Calculated properties

hafnon (hafnium silicate), defect pair of an O vacancy and a substitutional B impurity at the Si site, charge +1, atom: Hf with 7 O at 1.99 to 2.26 Å, 2.3 Å from the defect / HSE06 ΔSCF on r2SCAN geometries (remark: such values missed their lab check, which had only other elements; the frozen core may make Hf's shifts 10 to 20% too large) / Hf 4f core-electron binding energy shift (ΔCEBE) relative to the pristine lattice: 0.63 eV